DFT results

We ran DD-r2SCAN on Mg on Cu's site next to Na on Cu's site in Cu2O in Pn-3m (in its lowest form at each charge) (remark: not checked against measurements) and found that its lowest principal elastic dipole moment at charge +1 and EF = Ev (positive sign: defect expands the lattice) is -12.8 eV, its P2 (principal elastic dipole components ordered P1 ≤ P2 ≤ P3, positive = expansive), q = +1, EF = E_VBM is -10.6 eV and its largest principal elastic dipole component, q = +1, Fermi level referenced to and set at the VBM (positive sign for lattice dilation) is -8.1 eV.